{"formula": "strontium hydride fluoride(100) surface", "sg": "P4/nmm", "case": "14.3 Å film", "xc": "PBEsol+D3", "calculated smallest direct gap [eV]": 2.837}
{"formula": "lithium orthoantimonate", "sg": "P2/c", "xc": "DFT (LDA)", "calculated smallest direct gap [eV]": 2.980}